Computed values

orthorhombic FeCr2 in Fmmm by r2SCAN+SOC => calculated band gap 0.00 eV
orthorhombic ordered In0.5Al0.5As0.5Sb0.5 in Pmmn, (100) face, 22.5 Å film by GAM (remark: doubtful: it includes the strain energy of another functional's geometry) => surface energy 0.18 J/m2
trigonal Al6PdGe2 in P31m, neutral Pd antisite on the Al site (11-fold site), 27-atom cell by PBEsol => mean outward shift of the defect site's first shell of neighbours 0.025 Å, largest shift of a host atom 0.341 Å
tetragonal iron disilicide, Sc-on-Fe substitution, 1 in 8 by LDA => density of states within about 0.4 eV of the Fermi level 0.569 states/eV per atom, spin polarisation near the Fermi level 9.59 %, net spin moment of the cell 2.188 μB, largest spin moment on one atom 0.338 μB
hexagonal Nb2TiN3 in P-6m2, (11-20) face, 8.7 Å film by PBEsol => work function 4.02 eV
monoclinic Rh3IrMo8Nb4 in Cm by r²SCAN => formation energy -0.14 eV/atom
D019 InTi3, Ta-on-In substitution, 1 in 6 by HSE06 => density of states within about 0.4 eV of the Fermi level 0.672 states/eV per atom
tetragonal AgPtY2 in P4/mmm by PET-OMAD-S (machine-learned potential) => bulk modulus 87 GPa